MnNiSe2 (space group P-3m1), (10-10) surface, 9.4 Å film | PBEsol+SOC (remark: doubtful: it includes the strain energy of another functional's geometry) | surface energy per unit area 0.52 J/m²
BaCaSr4 (space group P4/mmm), (110)-oriented surface, 6.7 Å thick film | r2SCAN+SOC (remark: doubtful: it includes the strain energy of another functional's geometry) | surface energy per unit area 0.37 J/m²